compound  case  theory  remark  result
the gas-phase dissociative electron attachment e⁻ + Cu(dmap)2 → Cu(dmap) + dmap⁻  dmap: 1-dimethylamino-2-propoxo  ωB97M-V//ωB97X-D3(BJ)  not checked against measurements  thermochemical threshold at 0 K 1.90 eV
gas-phase reaction WCl2 → WCl + Cl  -  a collision-limit estimate on CCSD(T)//PBE0-D3(BJ)  not checked against measurements; a ground state's spin is unsure  log10 of the upper-bound first-order rate constant (s⁻¹) in the high-pressure limit at 200 °C -32.0; log10 of the upper-bound first-order rate constant (s⁻¹) in the high-pressure limit at 300 °C -23.7; log10 of the upper-bound first-order rate constant (s⁻¹) in the high-pressure limit at 400 °C -17.8
non-crystalline InGaZnO$_4$ formed by cooling at 270 kelvin per picosecond  O atom (bonded to 2 In, 1 Ga and 1 Zn; 3.42 Å from the defect) at an O vacancy (charge +2; the missing O was bonded to 3 In; nearest metals In at 2.3 Å, In at 2.5 Å, In at 2.7 Å, In at 3.2 Å and Ga at 3.5 Å)  r2SCAN  not checked against measurements; a learned potential made the glass; without the cell's charged background, about 0.2 eV higher per unit of positive charge; with the core hole its sign may differ  O 1s binding energy shift in the initial-state approximation, relative to the O mean in the pristine film 0.73 eV; ΔE$_B$(O 1s, initial state) with respect to the same site in the defect-free cell -0.12 eV
H$_2$O$_2$-mediated Zr–O bond scission in the ZrO$_2$ model cluster ZrF$_3$-OZr(OH)$_3$ in water without cleavage of the etchant's O–O bond  1 M etchant, 3 more waters treated explicitly, bond from the metal to the incoming group forms first  ωB97M-V/SMD//B3LYP-D4  this method missed its lab check; the metal has fewer neighbors than in many solids, so may react far more easily than its film; the metal may hold too few waters; ωB97M-V's barriers on metals are below measured ones; forms with a further bridge, which can be much lower, were left out  maximum Gibbs energy rise from the reactants or any minimum to a later transition state at 25 °C 46.1 kJ mol⁻¹; log10(k$_{Eyring}$/s⁻¹) per bond at 25 °C with 1 mol/L etchant 4.7